DFT results

- BeSiSb2 [I-42d]: r2SCAN+rVV10 electron mass m* in the basal (ab) plane 0.32 m₀, electron m* (∥ c) 0.50 m₀
- CaCu8Sn3 [P3m1]: DFT-r2SCAN worst-axis resistivity scaling figure of merit ρ_0 × λ 20.6 ×10⁻¹⁶ Ω m²